DFT results

compound & system & functional & remark & result \\
\hline
(100) facet of CoSi, Co/Si-terminated, with adsorbed PF₃ & supercell area of 1.17 nm² & rev-vdW-DF2 & not checked against measurements & average adsorption energy per adsorbate at a coverage of 0.9 nm⁻² (negative if bound) -1.85 eV; average adsorption energy per adsorbate at a coverage of 1.7 nm⁻² (negative if bound) -1.85 eV; average adsorption energy per adsorbate at a coverage of 2.6 nm⁻² (negative if bound) -1.87 eV; average adsorption energy per adsorbate at a coverage of 3.4 nm⁻² (negative if bound) -1.86 eV; average adsorption energy per adsorbate at a coverage of 4.3 nm⁻² (negative if bound) -1.85 eV; average adsorption energy per adsorbate at a coverage of 5.1 nm⁻² (negative if bound) -1.84 eV \\
an adlayer of NO on Al-terminated θ-CuAl2(001) & 1.46 nm² cell & optB88-vdW//rev-vdW-DF2 & not checked against measurements; the surface itself rearranges & average adsorption energy per adsorbate at a coverage of 5.5 nm⁻² (negative if bound) -4.16 eV; average adsorption energy per adsorbate at a coverage of 6.8 nm⁻² (negative if bound) -4.02 eV \\
adsorbed C₂H₄ on the (211) surface of rhodium & supercell area of 1.07 nm² & r2SCAN+rVV10//rev-vdW-DF2 & the slab's lower magnetic state isn't used & average adsorption energy per adsorbate at a coverage of 0.9 nm⁻² (negative if bound) -1.88 eV; average adsorption energy per adsorbate at a coverage of 1.9 nm⁻² (negative if bound) -1.83 eV; average adsorption energy per adsorbate at a coverage of 2.8 nm⁻² (negative if bound) -1.83 eV; average adsorption energy per adsorbate at a coverage of 3.7 nm⁻² (negative if bound) -1.66 eV; average adsorption energy per adsorbate at a coverage of 4.7 nm⁻² (negative if bound) -1.55 eV; average adsorption energy per adsorbate at a coverage of 5.6 nm⁻² (negative if bound) -1.47 eV \\
C₆H₆ adlayer on the Si-terminated MoSi₂(112) surface (tetragonal phase) & supercell area of 1.24 nm² & r2SCAN+rVV10//rev-vdW-DF2 & not checked against measurements; the surface itself rearranges; at best metastable in rev-vdW-DF2; a forced packing, past saturation; lies above a mixture of thinner and denser layers in rev-vdW-DF2 & average adsorption energy per adsorbate at a coverage of 2.4 nm⁻² (negative if bound) 0.90 eV \\